| Compound | System | Theory | Remark | Quadrupole coupling C_Q of ¹⁷O [MHz] | Field-gradient asymmetry η |
|---|---|---|---|---|---|
| low-density a-InGaZnO4 model with ρ = 5.53 g·cm⁻³ | O atom (bonded to 2 Ga and 1 Zn at 1.85 to 2.02 Å), defect-free, quenched sample 2 | r²SCAN | such values missed their lab check; a learned potential made the glass; the sign means little, as η is near 1 | 5.48 | 0.94 |